Computed values

one Li atom on free-standing monolayer 1H-MoS2 with two neighbouring S vacancies in the upper face by HSE06+rVV10 on r²SCAN+rVV10 geometries (remark: the same calculation in r2SCAN+rVV10 missed its lab check) => depth of the deepest binding site below the free-atom energy (positive if bound) 2.90 eV, E_TS (through-sheet penetration, free atom = 0) 1.78 eV, ΔE_min (ref. adatom on pristine sheet) -0.98 eV, energy relative to an adatom on the pristine sheet at the transition state for passing through 3.71 eV